Simulation summary

At the HSE06 level, Ba4Zn [I4/mmm] (remark: without LO-TO splitting) shows a maximum zone-center phonon frequency (no LO-TO splitting) of 92 cm^-1.
At the HSE06 level, WCo$_2$Ni [P4/mmm, #123] shows a C33 of 452.7 GPa, a C44 of 185.0 GPa, a ν$_H$ of 0.289, a longitudinal wave speed c$_L$ in a polycrystal of 6.128 km s⁻¹, a v$_t$ (polycrystal) of 3.341 km s⁻¹ and a Θ$_D$ (elastic) of 495.7 K.
According to PET-OMAD-S+D3(BJ) (machine-learned potential), Ga$_5$Al$_2$SbAs$_6$ [R3m, #160] has a volume of 22.8 Å³ per atom.
At the LDA level, Fe3Al2Sn [P-3m1] (remark: doubtful: it includes the strain energy of another functional's geometry) shows a heat of formation of -0.10 eV atom⁻¹.
At the PBEsol level, BaCaSr4In2O2 [I4/mmm] shows a volume of 27.0 Å³ per atom.
At the r2SCAN level, YCd2AsO6 [R3] shows a directional harmonic mean hole mass ⟨1/m$_h$*⟩⁻¹ of 2.797 m₀.
At the WC level, SnCd5Se5Te [P3m1] shows a density of states within about 0.4 eV of the Fermi energy of 0.171 states/eV per atom.
At the r2SCAN level, Zr$_3$CuPd$_2$Al$_3$ [P$\bar{6}$2m, #189] shows a density of states within about 0.2 eV of the Fermi energy of 0.473 states/eV per atom.
When AgGaTe2 (I-42d) is measured, the thermal conductivity is 1 W/(m K) (chalcopyrite, 300 K). At the r2SCAN level, chalcopyrite AgGaTe$_2$ shows a lowest optical phonon frequency at Γ (imaginary shown as negative) of 30.34 cm^-1, a κ$_l$,avg (300 K) of 1.973 W/m·K, a κ$_{ph}$(300 K) perpendicular to the c axis of 1.988 W/m·K and an average κ$_L$ at room temperature (isotopically pure) of 1.984 W/m·K.
According to DD-r2SCANH, In$_2$SnSi$_3$O$_{11}$ [P1, #1] has a computed minimum vertical band gap of 5.859 eV.
At the r2SCAN+D3(BJ) level, As2OSeS [P1] (-2.4% biaxial strain in the (010) plane, other dimensions held) shows a computed E$_g$ of 0.83 eV.
At the MACE-MPA-0 (machine-learned potential) level, L10 FePt (remark: without LO-TO splitting) shows a maximum zone-center phonon frequency (no LO-TO splitting) of 198 cm^-1.
In experiments on unstrained GeO2 (rutile, P42/mnm), the band gap is 4.68 eV. According to evGW@r2SCAN, tetragonal GeO$_2$ (+0.8% [001] uniaxial strain) has a computed minimum vertical band gap of 4.748 eV.
According to r2SCAN, ordered LiCl$_{0.5}$I$_{0.5}$ [I$\bar{4}$2d, #122] (+3% (001) biaxial strain, out-of-plane dimension fixed) has an energy relative to the unstrained structure of 5.879 meV per atom and an average in-plane stress (tensile positive) of 1.123 GPa.
According to GAM, SnGe$_6$C [R3m, #160] has a volume of 23.0 Å³ per atom.
According to PET-OMAD-S (machine-learned potential), LaGe [Pnma, #62] has a modulus of rigidity (Hill average) of 26.63 GPa, a polycrystalline Young's modulus (Hill) of 69.88 GPa, a ν$_H$ of 0.312, a longitudinal wave speed c$_L$ in a polycrystal of 3.802 km s⁻¹, a v$_t$ (polycrystal) of 1.988 km s⁻¹ and a Θ$_D$ (elastic) of 223.3 K.
At the r2SCAN-L level, LaRhSi$_3$ [I4mm, #107] shows a volume of 18.1 Å³ per atom.
At the HSE06 level, Sc3VRu4 [P4/mmm] (remark: without LO-TO splitting) shows a maximum zone-center phonon frequency (no LO-TO splitting) of 360 cm^-1.
According to PBEsol, FrRb$_3$I$_4$ [Cmmm, #65] (constrained to the FrK$_3$I$_4$ lattice) (remark: without LO-TO splitting) has a maximum zone-center phonon frequency (no LO-TO splitting) of 95 cm^-1.
According to HSE06, SrH4O2BrCl [Cm] (remark: doubtful: it relaxed to a cell whose proportions differ from the given one's by over 8%) has a volume of 19.7 Å³ per atom.
At the HSE12 level, Ag$_2$Al$_2$SSe$_3$ [C2, #5] (under uniaxial strain of +3.6% in the [100] direction, other dimensions fixed) shows a computed E$_g$ of 2.68 eV.
According to PBEsol, BaHfSb$_2$O$_8$ [C2/m, #12] (constrained to the BaHfAs$_2$O$_8$ lattice) (remark: without LO-TO splitting) has a maximum zone-center phonon frequency (no LO-TO splitting) of 849 cm^-1.
At the r2SCAN level, NiPt [R$\bar{3}$m, #166] (remark: without LO-TO splitting) shows a maximum zone-center phonon frequency (no LO-TO splitting) of 232 cm^-1.
At the LDA level, Sr$_3$S$_2$Se [P$\bar{3}$m1, #164] (remark: without LO-TO splitting) shows a maximum zone-center phonon frequency (no LO-TO splitting) of 261 cm^-1.